Calculated properties

1. trigonal Ga₄SeTe₃ [#156]: MACE-MPA-0+D3(BJ) (machine-learned potential) bulk modulus K 32 GPa
2. cubic Be₂Zn [#227]: N12 bulk modulus K 122 GPa
3. rhombohedral IrNaS₂ [#166]: PBEsol bulk modulus K 75 GPa
4. monoclinic BaMg₄O₅ [#12]: PBEsol bulk modulus K 98 GPa
5. orthorhombic PbSi₅ [#44]: PBEsol bulk modulus K 76 GPa
6. cubic AuCaCu₄ [#216]: PET-MAD-S 1.6 (machine-learned potential) bulk modulus K 87 GPa
7. rhombohedral CdPb₃Se₃Te [#160]: LDA bulk modulus K 30 GPa
8. YHfGa6 [P4/mmm]: PET-OMat-S (machine-learned potential) bulk modulus K 70 GPa
9. monoclinic GaPS₂Se₂ [#5]: LDA bulk modulus K 29 GPa
10. SrMgIrGa [R3m]: MACE-MPA-0 (machine-learned potential) bulk modulus K 43 GPa
11. monoclinic CuIr₂Zn [#12]: PET-OMat-S (machine-learned potential) bulk modulus K 208 GPa
12. Y2H2TeSe3 [Pm]: rVV10 bulk modulus K 26 GPa
13. BaPbHgO2Br2 [Cm]: SevenNet-l3i5 (machine-learned potential) bulk modulus K 27 GPa
14. monoclinic Cd₂In₃MgSc₆ [#12]: PBEsol bulk modulus K 72 GPa
15. cubic AlCo₂Cu [#225]: HSEsol (remark: doubtful) bulk modulus K 123 GPa
16. trigonal Ge₂HfLaPt₂ [#164]: SevenNet-l3i5 (machine-learned potential) bulk modulus K 116 GPa
17. tetragonal Pd₂Sc₃Zn [#123]: PET-OMat-S (machine-learned potential) bulk modulus K 95 GPa
18. orthorhombic Al₂IrRu₂Ti [#65]: PBEsol bulk modulus K 234 GPa
19. tetragonal CaSr₄Te₅ [#139]: PET-OMat-S (machine-learned potential) bulk modulus K 32 GPa
20. tetragonal AlNiZn [#131]: SevenNet-0 (machine-learned potential) bulk modulus K 105 GPa
21. orthorhombic PdV₂ [#69]: PET-OMat-S (machine-learned potential) bulk modulus K 183 GPa
22. orthorhombic AlCuIrTa [#47]: r2SCAN bulk modulus K 210 GPa
23. BeZnCdS2Se [P21]: PET-OMAD-S (machine-learned potential) bulk modulus K 71 GPa
24. rhombohedral Ba₂IP [#160]: PET-OMAD-S (machine-learned potential) bulk modulus K 24 GPa
25. cubic GePtZr [#216]: MACE-MPA-0 (machine-learned potential) bulk modulus K 164 GPa
26. hexagonal RhSiTi [#194]: HSE06 bulk modulus K 210 GPa
27. BaSrCdP2 [Cmc21]: PBE0 bulk modulus K 45 GPa
28. CaRuN [P42/mmc]: HISS bulk modulus K 137 GPa
29. rhombohedral AuInS₂ [#166]: LDA bulk modulus K 73 GPa
30. tetragonal GaMoNbTi [#99]: HSE06 bulk modulus K 175 GPa
31. MgHf3C [Pm-3m]: LDA bulk modulus K 149 GPa
32. trigonal CdIn₂Ni₉ [#164]: MACE-MPA-0 (machine-learned potential) bulk modulus K 151 GPa